DFT results

Compound & Symmetry & Method & Shear modulus [GPa] & Young's modulus [GPa] \\
\hline
CsPt9CuSiAs2 & Amm2 & r2SCAN meta-GGA & 49 & 125 \\
K2US4 & I4/mmm & r2SCAN meta-GGA & 14 & 38 \\
LiCaTiTaO$_6$ & P4$_2$/n, tetragonal & r2SCAN meta-GGA & 119 & 287 \\
Ti$_3$Re$_2$Ge$_3$ & P6$_3$/mcm, hexagonal & DFT (PBEsol) & 41 & 115 \\
Fe$_3$Co$_2$NiSi$_2$ & P4$_2$/mcm, tetragonal & r2SCAN meta-GGA & 106 & 273 \\
CsLiZn$_2$Te$_3$ & P4$_2$/mmc, tetragonal & r2SCAN+rVV10 & 8 & 23 \\
Al$_2$Ge$_2$O$_7$ & C2/c, monoclinic & r2SCAN meta-GGA & 67 & 171 \\
HfTa8Pt8AuAl9 & P31m & r2SCAN meta-GGA & 85 & 220 \\
TiTaRe2 & Fm-3m & DFT (PBEsol) & 125 & 327 \\
Pb$_2$MgMoO$_6$ & Fm-3m, cubic & r2SCAN+U & 68 & 178 \\
ScSI & Pmmn & r2SCAN meta-GGA & 13 & 32 \\
ScTiGaAl5 & P4/mmm & r2SCAN meta-GGA & 73 & 176 \\
BaBi$_2$O$_4$ & C2/c, monoclinic & r2SCAN+rVV10 & 11 & 29 \\
scheelite LuVO$_4$ & - & r2SCAN meta-GGA & 67 & 177 \\
Nd2BeBO2 & Immm & r2SCAN meta-GGA & 60 & 154 \\
Sc19Zr8N26 & Fm-3m & r2SCAN meta-GGA & 167 & 401 \\
ScTiWC3 & P3m1 & r2SCAN meta-GGA & 193 & 466 \\
NiBe$_2$ & Fd-3m, cubic & DFT (PBEsol) & 116 & 284 \\
Cu$_2$Te & C2/m, monoclinic & r2SCAN meta-GGA & 16 & 39 \\
V$_4$Be$_2$C$_5$ & P-3m1, trigonal & r2SCAN meta-GGA & 232 & 550 \\
LiHoMgWN$_4$ & Pc, monoclinic & r2SCAN meta-GGA & 34 & 92 \\
Ba$_3$Bi$_4$O$_{12}$ & Im-3, cubic & DFT (PBEsol) & 67 & 169 \\
Hg$_2$Se$_5$ & C2, monoclinic & r2SCAN+rVV10 & 13 & 33 \\
Sr$_3$WO$_6$ & R-3c, rhombohedral & r2SCAN meta-GGA & 47 & 122 \\
HgIn$_2$O$_2$IBr$_2$ & P-1, triclinic & r2SCAN+rVV10 & 12 & 29 \\
Cs$_4$Te$_3$S$_3$ & P2$_1$, monoclinic & r2SCAN+rVV10 & 9 & 22 \\
CaNd$_2$NS$_2$ & P-3m1, trigonal & r2SCAN meta-GGA & 61 & 150 \\
Fe$_8$OsAl$_6$Si$_9$ & P-1, triclinic & r2SCAN meta-GGA & 123 & 297 \\
Ba4Mn2O7 & Cmce & r2SCAN meta-GGA & 48 & 123 \\
CaPb$_2$TeO$_6$ & P-3, trigonal & r2SCAN meta-GGA & 13 & 34 \\
TlPbCuSiO$_4$ & P-1, triclinic & r2SCAN+U & 15 & 38 \\
PdAu3H & P4/mmm & DFT (PBEsol) & 28 & 80 \\